Computed values

amorphous InGaZnO_x (In/Ga/Zn molar ratio 2/1/2), O atom (bonded to 3 In and 1 Zn; 2.53 Å from the defect) at an O vacancy with one H 2.1 Å away (charge -1; as H on metal; the missing O was bonded to 3 In and 1 Zn; the metals nearest to the vacant site are Zn at 1.7 Å, In at 1.7 Å, In at 2.1 Å, In at 2.6 Å and Zn at 3.6 Å); HSE06 on r²SCAN geometries (remark: such values missed their lab check; a learned potential made the glass; it may ionize in a larger cell; metals trap two of the electrons, and in HSE06 such forms are almost never as stable as charge +1); NQCC C_Q for ¹⁷O: -2.15 MHz
elementary step AlH(CH$_3$)$_2$* → Al(CH$_3$)$_2$* + H* on the Al/Ni-terminated NiAl(110) surface precovered by 2.4 acac nm⁻², 1.64 nm² cell, acac: acetylacetonate; harmonic transition-state theory on rev-vdW-DF2 (remark: this method missed its lab check on clean surfaces' barriers; an adsorbed state may be short-lived); log10(k$_f$/s⁻¹) at 200 °C: 13.0; log10(k$_f$/s⁻¹) at 300 °C: 13.1; log10(k$_f$/s⁻¹) at 400 °C: 13.1
Ru(0001) (clean), band of the in-plane vibration of H bonded to three Ru (the 3rd highest in wavenumber of 3 such; 2 modes per cell) at the reacting site after the step SiH2Cl* → SiH2* + Cl* (earlier: SiH2Cl2 dissociates at its bond to Cl), A$_{cell}$ = 1.0 nm²; rev-vdW-DF2 (remark: not checked against measurements; two H had left the Si atom beforehand, which the equation doesn't show; the product may have lower forms); per-cell infrared absorption intensity for light polarized normal to the surface: 0.2 km/mol
amorphous InGaZnO_x (In/Ga/Zn molar ratio 4/1/1), O atom (bonded to 1 In and 2 Ga at 1.80 to 2.08 Å), pristine structure from quench run 6; HSE06 on r²SCAN geometries (remark: such values missed their lab check; a learned potential made the glass); NQCC C_Q for ¹⁷O: 5.65 MHz
hafnon (hafnium silicate), iron incorporated on the hafnium sublattice (Fe$_{Hf}$), charge +1, spin 7/2, about C1 symmetry, nucleus: O with 1 Si at 1.63 Å, 1 Fe at 1.98 Å and 1 Hf at 2.26 Å, 1.98 Å from the atom with the most spin; r²SCAN on HSE06 geometries; oxygen-17 quadrupole coupling constant (QCC): -3.34 MHz; Voronoi spin population of the atom: 0.120 electrons
clean Si(001)-2×1, band of the antisymmetric deformation of GeH3 bonded to Si (2 modes per cell) at the reacting site after the step GeH4(g) → GeH3* + H* (at the two atoms of one dimer (bare Si and bare Sn)), 2.4 nm² cell; DFT (PBEsol) (remark: the product may have lower forms); mean harmonic wavenumber weighted by IR intensity: 838 cm-1
the sublimation Cd2(C12H28NP2Se2)2(Me)2(s) → Cd2(C12H28NP2Se2)2(Me)2(g) (C12H28NP2Se2 has SMILES CC(C)P(=[Se])(N=P([Se-])(C(C)C)C(C)C)C(C)C), molecular crystal, space group P-1, 1 formula unit per primitive cell; rev-vdW-DF2 (remark: this method missed its lab check on differences between like compounds; this functional's sublimation energies depend on the pseudopotentials); sublimation energy excluding zero-point and thermal contributions: 244.0 kJ mol⁻¹; ΔH$_{sub}$(298 K): 241.0 kJ mol⁻¹; cohesive energy of the crystal relative to unrelaxed molecules: 253.5 kJ mol⁻¹; intramolecular energy change on going from the crystal conformation to the relaxed gas-phase conformation: -9.5 kJ mol⁻¹
reaction 3 WOF4(g) + 3/2 CH3CH2I(g) → W(s) + 2 WF6(g) + 3 CO(g) + 3 H2(g) + 3/2 HI(g); ωB97M(2) with measured sublimation enthalpies (remark: the same calculation in ωB97M-V missed its lab check); change in enthalpy on reaction, ΔH, at 298 K: 5.90 eV
gas-phase conversion of Sn(CH$_3$O)Cl$_3$ to Sn(CH$_3$O)$_2$Cl$_2$ via protonolysis by CH$_3$OH with release of HCl; CCSD(T)//ωB97X-D3(BJ) (remark: the same calculation in ωB97M-V missed its lab check on activation energies; the saddle lies below the separated products; its basis overbinds saddles with such heavy atoms, so the barrier is probably too low); enthalpy barrier at 298 K with respect to the free reactants on the singlet potential energy surface: 38.0 kJ mol⁻¹
gas-phase V(NCO)$_4$ fragmentation yielding V(NCO)$_3$ and NCO; ωB97M-V//ωB97X-D3(BJ) (remark: not checked against measurements; a structure keeps a stray imaginary mode); bond dissociation energy at 0 K: 3.05 eV
C in Fd-3m, Mg on C's site next to N on C's site, in its lowest form at each charge; DD-r²SCAN; P$_{min}$ (q = 0), lowest principal value of the elastic dipole tensor P$_{ij}$ (P > 0 for expansion): 23.7 eV; median of the three elastic dipole tensor eigenvalues for the defect with charge 0 (positive when the crystal tends to expand): 31.4 eV; elastic dipole tensor, max. principal value (q = 0, > 0 for expansion): 31.9 eV
anatase TiO2 with 1 Bi for Ti and 1 interstitial H in 16 formula units, lowest arrangement found, stress-free; r²SCAN+rVV10 (remark: this method missed its lab check; the rutile cell can't hold a distortion that may lower it; these methods wrongly put other TiO2 phases below rutile); energy difference ΔE relative to the rutile structure: 18.3 meV per formula unit